DFT results

Task: estimate the LC-ωPBE-D3(BJ)/SMD//B3LYP-D4 result for the aqueous oxidation of the Si-Si bond of SiH3-SiH3 (a cluster model of silicon) by H2O2 with NH3 (3 further explicit waters, etchant at 1 mol/L, its parts already together, an alternative to the lowest path found, multistep oxidation) (remark: this method missed its lab check).
Answer: effective activation Gibbs energy at 25 °C (maximum rise above the lowest preceding minimum, reactants included) 115.5 kJ/mol